Simulation summary

Calculations on Rh3SmC (space group Pm-3m, no. 221) with r2SCAN yield a phonon energy ħω below which 50% of the resistivity ρ(77 K) arises of 14 meV.